formula; symmetry; method; remark; result
Ga2Te2Se; Cc; r2SCAN + SOC; -; smallest principal value of intrinsic σ/τ at 600 K 7.3e-06 ×10¹⁸ per Ω m s
BN3Sr3; P4/mmm; HSE06 + SOC; -; "conductivity-to-relaxation-time ratio (undoped, a direction, 600 K) 1.8e-05 ×10¹⁸ per Ω m s; undoped electrical conductivity over relaxation time along the c axis at 600 K 2e-05 ×10¹⁸ per Ω m s"
WMoSeS3; P3m1; r2SCAN + SOC; The undoped crystal's own electrons and holes change the coefficient by 10 μV/K or more up to 10¹⁹ per cm³ at 900 K, and the second set's often at heavier doping and lower temperature too. Those values hang on the gap, and on giving electrons and holes the same relaxation time. r2SCAN usually makes a gap too narrow. HSE06 gives these bands a gap of 1.08 eV; undoped electrical conductivity over relaxation time along the c axis at 900 K 0.0060 ×10¹⁸ per Ω m s
AgBaS4V; P2_1/m; HSE06 + SOC; -; "intrinsic σ/τ along the most conductive axis at 900 K 0.00014 ×10¹⁸ per Ω m s; σ2/τ (undoped, 900 K) 0.00011 ×10¹⁸ per Ω m s; smallest principal value of intrinsic σ/τ at 900 K 8.2e-05 ×10¹⁸ per Ω m s"
CuOSY; P4/nmm; r2SCAN + SOC; -; intrinsic electrical conductivity divided by the relaxation time at 900 K 4.4e-05 ×10¹⁸ per Ω m s
BaCuFS; P4/nmm; r2SCAN + SOC; -; intrinsic electrical conductivity divided by the relaxation time at 900 K 0.00010 ×10¹⁸ per Ω m s
BiCuP2Se6; R-3; r2SCAN + SOC; The undoped crystal's own electrons and holes change the coefficient by 10 μV/K or more up to 10¹⁸ per cm³ at 900 K, and the second set's often at heavier doping and lower temperature too. Those values hang on the gap, and on giving electrons and holes the same relaxation time. r2SCAN usually makes a gap too narrow; intrinsic electrical conductivity divided by the relaxation time at 600 K 6.4e-05 ×10¹⁸ per Ω m s
Sn4TeS3; Pm; HSE06 + SOC; -; "intrinsic σ/τ along the most conductive axis at 300 K 9e-06 ×10¹⁸ per Ω m s; σ2/τ (undoped, 300 K) 8.3e-06 ×10¹⁸ per Ω m s"
BiSb3Te6; R3m; r2SCAN + SOC; The undoped crystal's own electrons and holes change the coefficient by 10 μV/K or more up to 10¹⁹ per cm³ at 300 K, up to 10¹⁹ at 600 K and up to 10²⁰ at 900 K, and the second set's often at heavier doping and lower temperature too. Those values hang on the gap, and on giving electrons and holes the same relaxation time. r2SCAN usually makes a gap too narrow. HSE06 gives these bands a gap of 0.13 eV; "undoped electrical conductivity over relaxation time along the c axis at 300 K 0.21 ×10¹⁸ per Ω m s; undoped electrical conductivity over relaxation time along the c axis at 600 K 1.2 ×10¹⁸ per Ω m s; undoped electrical conductivity over relaxation time along the c axis at 900 K 2.5 ×10¹⁸ per Ω m s"
C14H16N2O8Zn; P-1; r2SCAN + SOC; -; intrinsic electrical conductivity divided by the relaxation time at 900 K 3.8e-05 ×10¹⁸ per Ω m s
CuGaTe2; P3m1; HSE06 + SOC; -; "intrinsic electrical conductivity divided by the relaxation time at 300 K 5.5 ×10¹⁸ per Ω m s; intrinsic electrical conductivity divided by the relaxation time at 600 K 8.9 ×10¹⁸ per Ω m s; intrinsic electrical conductivity divided by the relaxation time at 900 K 13 ×10¹⁸ per Ω m s"
MgSe5Zn4; P3m1; r2SCAN + SOC; -; "conductivity-to-relaxation-time ratio (undoped, a direction, 900 K) 3.5e-05 ×10¹⁸ per Ω m s; undoped electrical conductivity over relaxation time along the c axis at 900 K 2.3e-05 ×10¹⁸ per Ω m s"